First-principles data

clean Ru(0001), Ru atom (bonded to 7 C, and to 3 Ru of the surface) of intact adsorbed tricarbonyl(2,3-dimethylbutadiene)ruthenium, 0.99 nm⁻² coverage
functional: r2SCAN ΔSCF on r2SCAN+rVV10 geometries
remark: its lab check passed, but had no case like this; at best metastable, as a reacted form is lower; less sure for a transition metal in a compound
BE(Ru 3d5/2) relative to the Fermi edge with single-line experimental calibration: 280.61 eV
Ru 3d5/2 binding energy shift relative to the substrate peak: 0.62 eV
Ru 3d5/2 initial-state shift vs. the substrate line: 0.10 eV
final-state component of the Ru 3d5/2 CLS (referenced to the substrate line): 0.52 eV